BiThTe (110) surface (P4/nmm) / r²SCAN+rVV10 / E$_{surf}$: 0.77 J/m2
TaRu$_{2}$ (Pnma) / r²SCAN+rVV10 / incompressibility: 288 GPa